Computed values

Task: estimate the r2SCAN+rVV10 result for SnWSe₅ [P6₃mc].
Answer: net spin moment 0.00 μ_B/atom

Q: What does r2SCAN give for a Fe₆GaAl₅(132) slab [Cmmm]?
A: The workfunction is 4.73 eV.

Q: What does r2SCAN give for TaRu3 [Pm-3m]?
A: The density is 13.85 g/cm³, the formation energy with respect to competing phases is 65 meV atom⁻¹, the cohesive energy (E_coh) is 6.91 eV/atom and the N(EF) is 1.02 per eV per atom.

Q: What does r2SCAN+rVV10 give for Mg₄SnO₅ [C2/m]?
A: The mean atomic volume is 11.2 Å³ per atom.

Q: What does r2SCAN give for the (121) surface of TaNb4Mn4P4 [I4/m]?
A: The E_surf is 2.00 J/m^2.

Q: What does r2SCAN give for ScPtAl [I4mm]?
A: The G is 45 GPa and the Young's modulus is 121 GPa.

Task: estimate the r2SCAN+U result for La₃FeAl₂O₉ [P-3c1].
Answer: max. atomic moment 3.99 μB, saturation magnetic polarisation Js 0.00 T and FM stabilisation energy against the most favourable competing order -6 meV per magnetic atom

Task: estimate the r2SCAN result for a ZnGe(NH₃)₂S₃(02-21) slab [R3] (remark: may be polar).
Answer: E_surf 0.27 J/m^2

Q: What does HSE06 give for TiGe₂O₆ [P4₂/mnm]?
A: The HSE06 bulk modulus is 249 GPa, the shear modulus calculated with the HSE06 hybrid functional is 141 GPa and the Young's modulus E from the HSE06 hybrid functional is 356 GPa.

Task: estimate the r2SCAN result for MgReN₃ [P2₁].
Answer: mean atomic volume 17.7 Å³ per atom

Q: What does r2SCAN give for LiTaCo2B8 [Amm2]?
A: The computed E_gap is 0.00 eV.

Q: What does r2SCAN give for Hf3ZrCrFeAl6 [R3m]?
A: The formation energy from the elements is -0.46 eV/atom.

Task: estimate the r2SCAN result for ScAgC [P4/mmm].
Answer: formation energy from the elements -0.36 eV/atom

Q: What does r2SCAN give for ScRhCu2 [P4]?
A: The density is 7.93 g/cm³, the formation energy with respect to competing phases is 115 meV atom⁻¹, the cohesive energy (E_coh) is 4.74 eV/atom and the N(EF) is 0.31 per eV per atom.

Q: What does r2SCAN give for Zr₃Co₃Ge₂P [P-62m]?
A: The incompressibility is 157 GPa.

Q: What does r2SCAN give for Ni2ZrSn [Fm-3m]?
A: The net spin moment is 0.00 μ_B/atom.

Task: estimate the r2SCAN+U+rVV10 result for CoTa₂O₇ [P2₁/m].
Answer: net spin moment 0.00 μ_B/atom

Task: estimate the r2SCAN result for Ag₂SiO₃(O₂) [P2₁].
Answer: mean atomic volume 14.4 Å³ per atom

Task: estimate the G₀W₀@r2SCAN, before the exciton result for W₂O₅I₂ [C2/c].
Answer: computed G0W0 band gap without excitonic effects 0.95 eV

Task: estimate the r2SCAN result for BaMnFeS₄ [C2/m].
Answer: density 3.63 g/cm³, formation energy with respect to competing phases 307 meV atom⁻¹ and cohesive energy (E_coh) 4.08 eV/atom

Q: What does r2SCAN give for the (211) surface of Cr2B [I4/mcm] (no spin)?
A: The E_surf is 3.63 J/m^2.

Q: What does r2SCAN give for Zn2AuInO4 [P-6m2]?
A: The net spin moment is 0.00 μ_B/atom.

Q: What does HSE06 give for Er₂MoO₅ [P4/m] (remark: 4f levels left out)?
A: The computed minimum direct energy gap is 1.52 eV.

Q: What does PBEsol give for Ti₃Mo₂Mn₄Al₃C₆ [Cmcm]?
A: The max. atomic moment is 0.91 μB, the saturation magnetic polarisation Js is 0.00 T, the magnitude of the spin polarisation of the Fermi-level density of states is 0.00 % and the FM stabilisation energy against the most favourable competing order is -18 meV per magnetic atom.

In experiments on AgCNO (R-3), the density is 3.796 g/cm³ (trigonal, single crystal, X-ray density, X-ray diffraction).
Task: estimate the derived from the RPA on the volume (on r2SCAN's orbitals) result for rhombohedral silver fulminate (AgCNO).
Answer: ρ_RPA 3.80 g/cm³

Q: What does r2SCAN give for Heusler Cu₂ZrAl?
A: The formation energy from the elements is -0.39 eV/atom.

Q: What does r2SCAN give for Ti₂NbB₆ [P6/mmm]?
A: The incompressibility is 272 GPa.

Q: What does r2SCAN+rVV10 give for Ag2Be2SnS5 [P-3m1]?
A: The net spin moment is 0.00 μ_B/atom.

Task: estimate the r2SCAN+U result for MnV₄O₅ [C2/m].
Answer: G 96 GPa and Young's modulus 244 GPa

Task: estimate the r2SCAN+rVV10 result for a (001) slab of chromium(II) selenide (CrSe) [P4/nmm].
Answer: E_surf 0.23 J/m^2

Q: What does r2SCAN+DMFT at 600 K with a fixed double counting, paramagnetic give for TaMn2Fe6 [R-3]?
A: The DMFT bandgap Eg in the PM phase is 0.0 eV, the largest equal-time local moment ⟨m_z²⟩^(1/2) from dynamical mean-field theory (DMFT) is 2.78 μB and the largest persistent on-site moment along one axis in the paramagnetic DMFT solution is 2.07 μB.

Task: estimate the r2SCAN result for chalcopyrite MgGeSb₂.
Answer: net spin moment 0.00 μ_B/atom